Relaxed structures from a DFT study of interstitial H near the interface of amorphous ZrO2 on amorphous Al2O3

They can include metastable forms and reference structures, such as a clean host or a free molecule. Learned potentials proposed many of the starting structures, and made any amorphous part.

A periodic cell (Al52HO158Zr40, charge +1), relaxed in r2SCAN:
251
Lattice="11 0 0 0 11 0 0 0 23.5601" pbc="T T T"
O 0.676 4.496 0.12
Al 3.265 7.111 0.066
Zr 0.007 6.539 0.15
Zr 1.074 9.432 0.366
O 9.57 3.078 0.502
O 3.729 5.366 0.525
O 2.257 0.14 0.56
Zr 4.576 2.472 0.566
O 7.042 7.224 0.558
Zr 8.11 1.756 0.821
O 10.088 8.281 1.047
Zr 8.034 8.897 1.051
Zr 4.442 9.936 1.084
O 1.668 7.524 1.24
O 4.358 7.777 1.408
O 8.611 10.923 1.44
O 7.42 4.963 1.616
O 6.299 9.892 1.641
O 0.805 1.931 1.672
Zr 5.361 5.848 1.899
O 4.374 1.12 1.959
O 5.008 3.728 2.096
O 10.219 5.866 2.108
Zr 10.979 3.815 2.161
O 0.782 9.758 2.399
O 6.96 1.615 2.594
O 3.343 9.885 2.719
Zr 2.03 0.591 2.774
O 1.606 4.304 3.057
Zr 10.616 8.012 3.066
O 8.454 8.913 3.1
Zr 2.925 7.925 3.261
Zr 8.253 5.314 3.442
O 3.905 6.154 3.37
O 6.606 6.692 3.389
Zr 7.437 10.784 3.463
O 9.481 3.6 3.589
Zr 5.193 2.357 3.668
O 1.23 7.024 3.901
O 3.285 1.569 4.098
O 9.076 0.724 4.209
O 6.924 3.899 4.254
O 9.363 6.94 4.395
O 6.039 9.56 4.424
O 0.959 0.734 4.465
Zr 2.635 4.991 4.613
O 4.376 3.895 4.722
Zr 7.437 7.947 4.882
O 10.887 8.94 4.959
O 6.494 1.41 5.139
Zr 8.364 2.492 5.054
O 3.397 8.421 5.138
Zr 10.402 10.811 5.543
O 1.782 3.393 5.632
O 8.455 9.664 5.641
O 7.504 5.966 5.698
Zr 2.329 1.408 5.985
Zr 5.788 4.777 6.01
Zr 10.87 7.144 6.095
Zr 4.755 9.46 6.145
O 1.579 5.921 6.174
O 4.152 0.433 6.278
O 10.042 1.952 6.29
O 10.172 5.164 6.296
O 4.137 5.938 6.437
O 7.718 3.439 6.742
O 6.479 8.314 6.653
O 1.295 10.854 6.771
O 4.86 3.267 7.207
Zr 0.727 4.122 7.223
Zr 5.749 1.424 7.471
O 1.081 8.092 7.464
O 7.781 0.804 7.649
Zr 8.479 5.235 7.553
O 9.357 7.324 7.645
Zr 7.806 9.694 7.589
O 9.922 10.449 7.588
Zr 2.855 6.914 7.705
O 1.587 2.325 7.907
O 5.817 10.358 7.921
O 6.411 5.31 7.979
O 3.743 8.761 7.957
Zr 9.546 1.62 8.271
O 10.006 3.737 8.439
Zr 0.753 9.881 8.474
O 1.525 5.455 8.556
O 3.995 1.014 8.872
Zr 5.093 4.226 9.058
O 6.186 2.429 9.241
O 4.096 6.073 9.426
O 0.008 0.751 9.525
O 8.396 9.289 9.497
Zr 4.318 10.057 9.546
O 8.596 5.591 9.579
Zr 2.259 1.792 9.79
O 3.21 3.663 9.784
O 2.203 10.444 9.831
Zr 9.475 7.454 9.921
O 8.93 2.178 10.141
O 0.062 8.729 10.056
O 5.797 8.51 10.154
O 2.293 7.428 10.274
Zr 2.109 5.355 10.509
O 0.821 3.713 10.641
Zr 9.608 4.061 10.637
O 5.848 10.969 10.674
Zr 5.653 1.9 11.141
O 5.599 4.059 11.091
O 10.67 6.077 11.095
Zr 4.5 7.281 11.085
Zr 7.293 9.627 11.2
O 3.725 1.61 11.444
Zr 10.193 0.855 11.477
O 3.694 9.13 11.46
O 8.474 7.86 11.608
Zr 1.576 8.963 11.584
O 1.305 1.442 11.76
O 8.22 0.351 11.949
O 8.257 4.471 12.157
O 3.264 5.93 12.198
O 6.191 6.576 12.214
O 10.189 2.734 12.286
Al 6.534 4.843 12.3
O 10.958 10.113 12.304
Al 0.9 3.176 12.37
Al 2.76 1.227 12.909
Al 10.792 6.293 12.875
O 6.493 2.128 12.965
O 1.154 7.469 13.023
Al 7.573 7.358 13.131
O 0.714 4.797 13.197
O 6.974 9.108 13.173
O 2.13 10.473 13.398
Al 8.125 1.345 13.539
O 2.245 2.906 13.54
O 9.128 6.326 13.695
O 4.277 0.639 13.801
Al 2.77 6.597 13.805
O 9.827 0.744 13.867
O 6.635 4.633 14.061
O 3.579 8.193 14.134
Al 0.338 10.681 14.063
Al 8.422 4.561 14.152
Al 5.636 1.531 14.42
Al 3.603 10.018 14.418
O 8.658 2.829 14.473
O 7.041 0.466 14.737
O 4.398 5.865 14.659
Al 1.544 4.093 14.832
Al 6.87 9.693 14.848
O 6.79 7.325 14.912
O 0.872 1.205 15.067
Al 10.239 2.129 15.091
O 1.965 5.835 15.245
Al 4.926 7.533 15.183
Al 5.41 4.615 15.314
O 5.196 9.494 15.448
O 10.835 9.641 15.398
O 10.845 3.841 15.476
O 5.224 2.814 15.576
O 8.247 9.172 15.828
O 3.085 10.813 15.934
O 8.439 5.211 15.973
Al 8.216 7.305 16.089
Al 2.2 1.343 16.213
O 2.402 3.198 16.162
O 9.993 7.074 16.389
O 9.666 1.225 16.507
Al 9.348 10.419 16.528
Al 10.256 5.188 16.606
Al 0.068 8.448 16.681
O 4.312 7.345 16.846
Al 2.285 6.25 16.984
O 5.854 4.888 17.069
Al 4.351 10.301 17.16
Al 5.507 2.405 17.343
O 1.631 7.907 17.337
O 5.301 0.729 17.476
O 7.251 2.849 17.539
Al 7.644 4.662 17.508
O 0.737 5.482 17.531
Al 8.52 1.657 17.741
O 7.355 7.147 17.673
O 10.352 9.681 17.813
O 8.04 10.973 17.785
O 2.47 1.549 17.925
Al 2.517 3.394 17.951
Al 5.609 7.611 17.992
O 9.586 4.378 18.114
O 3.192 5.176 18.087
O 5.535 9.335 18.184
O 2.961 10.063 18.356
O 4.391 3.157 18.592
Al 4.902 4.977 18.639
Al 6.9 10.222 18.847
Al 2.139 8.646 18.869
O 1.161 3.531 19.146
Al 0.15 5.033 19.206
O 9.119 2.058 19.323
O 7.604 5.105 19.259
Al 2.651 0.494 19.409
O 5.314 6.582 19.367
Al 10.683 10.361 19.412
Al 7.986 6.949 19.462
O 0.833 0.626 19.722
O 9.712 6.876 19.675
O 7.628 8.831 19.696
Al 8.81 3.838 19.777
O 0.692 8.985 19.846
O 1.115 6.239 20.148
O 6.709 0.407 20.219
O 3.059 7.903 20.153
Al 0.974 2.288 20.389
O 2.725 1.962 20.494
Al 3.963 3.185 20.535
O 5.333 4.429 20.454
Al 0.003 7.551 20.594
O 9.439 10.775 20.569
Al 8.256 1.266 20.707
O 10.247 4.259 20.735
O 3.729 10.595 20.698
Al 2.684 6.293 20.974
O 7.87 3.038 21.099
Al 5.702 6.06 21.19
O 7.235 6.953 21.204
Al 5.255 0.304 21.308
O 2.971 4.506 21.319
O 5.11 2.173 21.449
Al 7.216 8.696 21.401
Al 3.963 8.859 21.382
Al 6.36 3.423 21.815
O 5.655 9.432 21.757
O 4.322 6.961 21.948
O 0.379 2.389 22.085
O 0.058 8.069 22.307
Al 9.486 10.601 22.314
O 8.375 0.948 22.49
Al 10.282 3.844 22.532
O 6.353 5.018 22.615
O 1.932 6.33 22.631
O 8.39 9.247 22.594
H 3.647 0.404 22.87
O 9.366 5.5 22.95
O 3.084 8.923 23.033
O 4.608 0.405 23.071
Al 2.437 4.539 23.076
O 0 10.951 23.095
O 2.696 2.763 23.43
Al 1.169 1.522 23.497
O 6.49 2.584 23.48
Al 7.704 5.686 23.539

A periodic cell (Al52HO158Zr40, charge +1), relaxed in r2SCAN:
251
Lattice="11 0 0 0 11 0 0 0 23.5601" pbc="T T T"
O 0.697 4.47 0.148
Zr 0.007 6.516 0.17
Al 3.232 7.082 0.165
Zr 1.08 9.426 0.404
O 2.299 0.111 0.537
Zr 4.612 2.204 0.452
O 9.59 3.056 0.532
O 7.082 7.217 0.5
O 3.713 5.361 0.57
Zr 8.1 1.754 0.836
O 10.087 8.25 1.055
Zr 8.026 8.878 1.081
Zr 4.477 9.935 1.109
O 1.656 7.506 1.278
O 8.597 10.898 1.381
O 4.366 7.721 1.466
O 7.412 4.939 1.605
O 0.841 1.91 1.68
O 6.307 9.774 1.795
Zr 5.334 5.739 1.912
O 4.315 1.01 2.006
O 4.979 3.608 2.013
O 10.205 5.83 2.113
Zr 10.991 3.78 2.181
O 0.73 9.787 2.388
O 6.928 1.554 2.577
O 3.293 9.824 2.743
Zr 2.065 0.568 2.782
O 1.606 4.295 3.085
Zr 10.621 8.017 3.074
O 8.494 8.909 3.127
Zr 2.969 7.88 3.311
Zr 8.268 5.305 3.42
O 3.931 6.088 3.407
O 6.635 6.675 3.376
Zr 7.417 10.745 3.504
Zr 5.176 2.332 3.614
O 9.484 3.577 3.591
O 1.234 7.034 3.925
O 3.284 1.561 4.125
O 9.085 0.721 4.179
O 6.926 3.88 4.221
O 9.374 6.921 4.402
O 0.976 0.718 4.476
O 6.024 9.517 4.467
Zr 2.65 4.946 4.641
O 4.394 3.856 4.716
Zr 7.442 7.913 4.886
Zr 8.356 2.473 5.039
O 10.879 8.936 4.973
O 6.506 1.374 5.127
O 3.418 8.335 5.208
Zr 10.399 10.814 5.527
O 8.43 9.685 5.625
O 1.787 3.365 5.66
O 7.504 5.942 5.699
Zr 2.341 1.384 5.998
Zr 5.805 4.724 5.998
Zr 10.881 7.127 6.086
O 1.579 5.896 6.178
Zr 4.771 9.427 6.176
O 4.161 0.398 6.287
O 10.025 1.937 6.29
O 10.172 5.152 6.305
O 4.135 5.869 6.457
O 7.69 3.429 6.724
O 6.503 8.282 6.677
O 1.301 10.837 6.78
O 4.848 3.232 7.205
Zr 0.721 4.11 7.236
Zr 5.754 1.403 7.462
O 1.086 8.073 7.463
Zr 8.474 5.227 7.551
O 9.349 7.322 7.642
Zr 7.816 9.677 7.586
O 9.923 10.433 7.576
O 7.782 0.791 7.665
Zr 2.865 6.894 7.686
O 1.56 2.306 7.928
O 5.824 10.338 7.934
O 6.409 5.284 7.98
O 3.754 8.733 7.988
Zr 9.547 1.604 8.273
O 9.988 3.727 8.438
Zr 0.745 9.86 8.466
O 1.53 5.445 8.56
O 3.985 0.999 8.871
Zr 5.08 4.211 9.044
O 6.177 2.417 9.236
O 4.087 6.057 9.432
O 10.99 0.724 9.533
O 8.4 9.293 9.506
O 8.588 5.587 9.579
Zr 4.315 10.048 9.555
Zr 2.257 1.772 9.789
O 3.202 3.642 9.802
O 2.194 10.428 9.834
Zr 9.465 7.45 9.921
O 8.928 2.174 10.145
O 0.058 8.714 10.058
O 5.799 8.503 10.167
O 2.287 7.416 10.294
Zr 2.107 5.348 10.513
O 0.797 3.722 10.642
Zr 9.597 4.06 10.635
O 5.845 10.964 10.677
Zr 5.651 1.898 11.135
O 5.599 4.056 11.083
O 10.652 6.08 11.1
Zr 4.494 7.272 11.081
Zr 7.29 9.625 11.201
Zr 10.18 0.854 11.476
O 3.73 1.575 11.454
O 3.69 9.122 11.465
O 8.462 7.857 11.613
Zr 1.572 8.964 11.574
O 1.296 1.444 11.755
O 8.207 0.356 11.954
O 8.25 4.473 12.166
O 3.261 5.934 12.215
O 6.18 6.575 12.222
O 10.179 2.729 12.297
Al 6.524 4.843 12.298
O 10.946 10.111 12.305
Al 0.886 3.179 12.363
Al 2.743 1.233 12.909
Al 10.779 6.306 12.875
O 6.475 2.126 12.97
O 1.145 7.479 13.027
Al 7.559 7.362 13.134
O 0.698 4.806 13.196
O 6.965 9.112 13.181
O 2.12 10.472 13.403
Al 8.112 1.347 13.542
O 2.243 2.927 13.515
O 9.116 6.336 13.706
Al 2.756 6.625 13.805
O 4.228 0.67 13.871
O 9.805 0.733 13.881
O 6.624 4.643 14.063
Al 8.412 4.566 14.147
Al 0.323 10.678 14.054
O 3.57 8.21 14.157
Al 5.625 1.542 14.431
Al 3.575 10.025 14.447
O 8.648 2.834 14.478
O 7.027 0.473 14.745
O 4.384 5.884 14.687
Al 1.537 4.128 14.803
O 6.778 7.334 14.925
Al 6.864 9.7 14.854
O 0.872 1.224 15.018
Al 10.231 2.135 15.082
O 1.942 5.877 15.244
Al 4.919 7.548 15.198
Al 5.4 4.628 15.315
O 10.84 9.655 15.416
O 10.849 3.846 15.479
O 5.191 9.514 15.472
O 5.223 2.833 15.576
O 8.244 9.178 15.83
O 8.438 5.217 15.977
O 3.04 10.775 15.988
Al 2.219 1.377 16.125
O 2.43 3.241 16.105
Al 8.216 7.309 16.086
O 9.994 7.085 16.398
O 9.668 1.226 16.507
Al 9.347 10.423 16.526
Al 10.259 5.192 16.603
Al 0.07 8.459 16.699
O 4.309 7.386 16.868
Al 2.286 6.295 16.981
O 5.848 4.881 17.078
Al 4.374 10.3 17.172
Al 5.498 2.427 17.338
O 5.261 0.759 17.449
O 1.647 7.959 17.378
O 7.248 2.848 17.543
Al 7.642 4.656 17.504
O 0.74 5.515 17.528
Al 8.518 1.656 17.739
O 7.361 7.145 17.678
O 2.374 1.611 17.833
O 10.333 9.677 17.828
O 8.03 10.976 17.797
Al 2.487 3.454 17.901
Al 5.618 7.612 18.011
O 9.599 4.37 18.112
O 3.194 5.198 18.054
O 5.558 9.344 18.221
O 3.029 10.119 18.496
O 4.347 3.149 18.584
Al 4.883 4.964 18.639
Al 2.153 8.68 18.924
Al 6.942 10.197 18.895
O 1.177 3.578 19.139
Al 0.134 5.076 19.206
Al 2.491 0.614 19.256
O 9.124 2.041 19.321
O 7.619 5.098 19.252
O 5.301 6.563 19.368
Al 8.038 6.925 19.442
Al 10.633 10.363 19.427
O 0.741 0.689 19.672
O 9.775 6.798 19.658
O 7.731 8.815 19.688
Al 8.811 3.816 19.773
O 0.684 9.012 19.872
O 1.141 6.236 20.166
O 3.056 7.91 20.201
O 6.697 0.393 20.26
Al 0.9 2.362 20.395
O 5.32 4.386 20.443
O 2.682 1.927 20.454
Al 3.939 3.152 20.547
Al 0.027 7.545 20.61
O 9.42 10.773 20.604
Al 8.254 1.267 20.714
O 10.275 4.168 20.74
O 7.815 3.023 21.049
Al 2.693 6.259 21.017
O 3.636 10.607 21.005
Al 5.733 6.028 21.164
O 7.272 6.922 21.154
O 2.959 4.466 21.344
Al 7.271 8.65 21.385
Al 5.362 0.246 21.493
Al 4.005 8.698 21.487
O 5.038 2.149 21.561
O 5.664 9.339 21.585
H 3.072 0.013 21.679
Al 6.344 3.417 21.837
O 4.337 6.892 21.95
O 0.407 2.369 22.118
O 0.056 8.035 22.317
Al 9.47 10.616 22.363
O 8.392 0.991 22.492
Al 10.305 3.815 22.573
O 6.371 5.028 22.581
O 8.368 9.26 22.606
O 1.942 6.308 22.665
O 9.382 5.458 22.943
Al 2.465 4.499 23.121
O 3.126 8.864 23.088
O 0.022 10.927 23.087
O 5.107 0.283 23.248
O 2.736 2.724 23.433
Al 1.215 1.5 23.515
O 6.535 2.662 23.496
Al 7.715 5.661 23.536

A periodic cell (Al52HO158Zr40, charge -1), relaxed in r2SCAN:
251
Lattice="11 0 0 0 11 0 0 0 23.5601" pbc="T T T"
Al 3.425 7.131 0.022
O 0.696 4.529 0.156
Zr 0.006 6.58 0.179
Zr 4.617 2.192 0.316
Zr 1.078 9.481 0.395
O 9.596 3.104 0.51
O 7.013 7.213 0.523
O 2.277 0.139 0.568
O 3.689 5.456 0.646
Zr 8.13 1.771 0.814
O 9.974 8.261 1.029
Zr 7.965 8.894 1.043
Zr 4.431 9.993 1.097
O 8.557 10.907 1.401
O 1.427 7.624 1.471
O 4.327 7.782 1.464
O 7.428 4.959 1.591
O 0.8 1.934 1.664
O 6.263 9.805 1.798
Zr 5.35 5.743 1.922
O 4.299 1.041 1.998
O 4.982 3.65 1.983
O 10.173 5.827 2.122
Zr 10.983 3.805 2.157
O 0.616 9.924 2.352
O 6.957 1.597 2.591
O 3.209 9.837 2.74
Zr 2.052 0.617 2.762
Zr 10.643 8.096 3.006
O 1.62 4.317 3.055
O 8.467 8.932 3.107
Zr 2.939 7.888 3.286
Zr 8.311 5.342 3.386
O 3.936 6.126 3.417
O 6.647 6.687 3.382
Zr 5.168 2.36 3.542
Zr 7.417 10.762 3.454
O 9.493 3.589 3.581
O 1.201 7.051 4.01
O 3.285 1.597 4.124
O 9.073 0.729 4.188
O 6.945 3.917 4.199
O 9.398 6.971 4.377
O 0.976 0.76 4.48
O 6.042 9.554 4.471
Zr 2.671 4.94 4.61
O 4.416 3.883 4.697
Zr 7.47 7.935 4.872
O 10.912 8.991 4.928
Zr 8.342 2.494 5.013
O 6.482 1.431 5.15
O 3.425 8.359 5.187
Zr 10.406 10.838 5.516
O 1.788 3.375 5.643
O 8.467 9.672 5.637
O 7.54 5.97 5.694
Zr 2.351 1.4 5.981
Zr 5.849 4.733 5.97
Zr 10.972 7.138 5.977
O 1.64 5.885 6.174
Zr 4.782 9.436 6.154
O 4.164 0.405 6.296
O 10.036 1.964 6.277
O 10.216 5.197 6.292
O 4.189 5.891 6.472
O 7.715 3.466 6.699
O 6.512 8.296 6.666
O 1.322 10.847 6.774
O 4.872 3.248 7.181
Zr 0.744 4.126 7.223
Zr 5.782 1.415 7.415
O 1.104 8.074 7.425
Zr 8.509 5.276 7.533
O 7.806 0.797 7.635
Zr 7.836 9.671 7.577
O 9.948 10.451 7.575
Zr 2.9 6.895 7.676
O 9.34 7.348 7.658
O 1.589 2.323 7.92
O 5.843 10.354 7.927
O 6.445 5.303 7.967
O 3.764 8.744 7.979
Zr 9.57 1.61 8.249
O 10.016 3.742 8.424
Zr 0.771 9.858 8.445
O 1.547 5.461 8.554
O 4.021 1.022 8.903
Zr 5.109 4.231 9.009
O 6.207 2.434 9.201
O 4.108 6.071 9.424
O 0.029 0.739 9.518
O 8.427 9.312 9.503
Zr 4.334 10.058 9.54
O 8.61 5.59 9.571
Zr 2.262 1.779 9.791
O 3.232 3.65 9.772
O 2.215 10.435 9.817
Zr 9.489 7.456 9.891
O 0.087 8.712 10.045
O 8.952 2.171 10.121
O 5.807 8.505 10.154
O 2.31 7.418 10.305
Zr 2.134 5.338 10.499
O 0.843 3.701 10.641
Zr 9.619 4.059 10.615
O 5.855 10.966 10.691
Zr 5.625 1.909 11.082
O 5.613 4.067 11.052
O 10.681 6.063 11.081
Zr 4.497 7.284 11.084
Zr 7.308 9.623 11.189
Zr 10.206 0.847 11.457
O 3.712 1.613 11.464
O 3.704 9.138 11.458
O 8.475 7.848 11.587
Zr 1.584 8.954 11.582
O 1.301 1.432 11.769
O 8.245 0.338 11.932
O 8.265 4.467 12.131
O 3.268 5.907 12.197
O 6.194 6.574 12.197
O 10.19 2.73 12.268
Al 6.543 4.841 12.268
O 10.956 10.099 12.296
Al 0.898 3.174 12.375
Al 2.748 1.219 12.925
O 6.489 2.106 12.906
Al 10.796 6.281 12.86
O 1.153 7.456 13.022
Al 7.578 7.352 13.113
O 0.706 4.788 13.208
O 6.993 9.102 13.161
O 2.121 10.459 13.397
Al 8.13 1.343 13.505
O 2.235 2.898 13.552
O 9.13 6.321 13.673
O 4.253 0.628 13.824
Al 2.768 6.569 13.809
O 9.832 0.743 13.856
O 6.641 4.638 14.027
Al 8.424 4.562 14.136
O 3.562 8.178 14.117
Al 0.331 10.671 14.058
Al 5.636 1.523 14.371
O 8.659 2.826 14.444
Al 3.587 10 14.426
O 4.397 5.863 14.635
O 7.042 0.461 14.693
Al 6.866 9.692 14.833
Al 1.543 4.065 14.866
O 6.789 7.319 14.892
O 0.871 1.187 15.071
Al 10.235 2.123 15.084
Al 4.918 7.531 15.167
Al 5.423 4.624 15.294
O 1.967 5.81 15.263
O 5.191 9.474 15.411
O 10.824 9.631 15.391
O 5.246 2.823 15.497
O 10.835 3.832 15.487
O 8.236 9.175 15.822
O 8.436 5.212 15.947
O 3.043 10.749 15.955
Al 8.207 7.303 16.074
Al 2.185 1.308 16.244
O 2.38 3.158 16.191
O 9.979 7.086 16.377
O 9.66 1.224 16.496
Al 9.335 10.422 16.529
Al 10.23 5.183 16.613
Al 0.061 8.452 16.69
O 4.29 7.36 16.823
O 5.859 4.949 17.023
Al 2.248 6.23 17.014
Al 5.521 2.357 17.246
Al 4.34 10.259 17.167
O 5.325 0.678 17.342
O 1.626 7.913 17.35
O 7.251 2.846 17.471
Al 7.618 4.665 17.488
O 0.681 5.521 17.556
Al 8.514 1.664 17.731
O 7.355 7.131 17.654
O 10.363 9.711 17.809
O 8.027 10.98 17.765
O 2.461 1.5 17.954
Al 2.579 3.341 18.003
Al 5.592 7.557 17.974
O 9.528 4.375 18.103
O 3.149 5.171 18.116
O 5.548 9.294 18.172
O 4.431 3.143 18.36
O 2.993 10.054 18.418
Al 4.859 4.887 18.632
Al 6.91 10.195 18.834
Al 2.126 8.648 18.89
O 1.115 3.53 19.113
Al 0.101 5.039 19.226
O 9.1 2.044 19.319
O 7.541 5.087 19.251
O 5.286 6.523 19.336
Al 7.991 6.938 19.424
Al 10.686 10.382 19.425
Al 2.678 0.511 19.474
O 9.718 6.818 19.632
O 7.715 8.832 19.635
O 0.852 0.627 19.778
Al 8.734 3.814 19.785
O 0.659 8.973 19.837
O 6.702 0.328 20.233
O 1.06 6.227 20.221
O 3.009 7.892 20.196
Al 0.956 2.321 20.388
O 2.726 2.051 20.475
O 5.154 4.381 20.472
Al 10.953 7.553 20.602
O 9.433 10.772 20.569
Al 8.205 1.259 20.699
O 10.181 4.224 20.739
O 3.679 10.616 20.786
O 7.705 2.993 21.006
Al 3.855 3.233 21.049
Al 5.716 6.037 21.123
Al 2.61 6.309 21.065
O 7.231 6.98 21.11
Al 7.23 8.705 21.328
Al 5.267 0.207 21.406
O 2.735 4.55 21.44
Al 3.915 8.877 21.383
O 5.098 2.021 21.511
O 5.625 9.322 21.613
Al 6.271 3.422 21.885
O 4.321 6.898 21.942
O 0.381 2.405 22.091
O 0.004 8.087 22.304
Al 9.476 10.608 22.317
O 8.431 1.005 22.477
Al 10.316 3.864 22.547
O 6.502 5.07 22.483
O 8.322 9.29 22.579
H 4.597 3.799 22.734
O 1.942 6.462 22.767
O 9.403 5.52 22.95
O 3.111 8.908 23.071
O 0.006 10.957 23.079
O 5.071 0.261 23.214
Al 2.472 4.536 23.23
O 2.662 2.717 23.44
Al 1.194 1.518 23.486
O 6.577 2.649 23.514
Al 7.735 5.697 23.526
